Simulation summary

| Crystal | System | Method | Remark | Bader partial charge on the recoil silicon atom before it is kicked [e] | Mean partial charge from Bader analysis on the silicon attached to it before momentum transfer [e] |
|---|---|---|---|---|---|
| (110) face of silicon with one hydrogen atom bonded to each outermost atom | recoil ejection of SiH from the surface, kick 25° from the outward normal at a random open azimuth to the group SiH as a whole, which has 3 Si-Si bonds to the surface and whose Si lies 1.22 Å below the highest atom, 1.25 nm² cell at 0 K | r2SCAN meta-GGA | Bader's method divides the host's own bonds unreliably | 0.54 | 0.49 |